formula & symmetry & system & method & remark & result \\
\hline
HfRh$_2$Pt & P4/mmm, No. 123 & at the lattice parameters of HfRh$_2$Ni & HSE & without LO-TO splitting & top optical phonon 252 cm-1 \\
ordered Mg$_{0.25}$Hg$_{0.75}$S & I$\bar{4}$2m, No. 121 & - & PET-OMat-S+D3(BJ) (machine-learned potential) & without LO-TO splitting & top optical phonon 347 cm-1 \\
BaPbBiTaO6 & Cm & - & HSE & doubtful: this method may have relaxed the cell to another structure than the given one & volume 16.2 Å³/atom \\
K$_2$CoF$_2$Br$_2$ & C2/m, No. 12 & +2% biaxial strain parallel to (001), zero out-of-plane strain & r²SCAN & - & net moment 0.43 μB/atom \\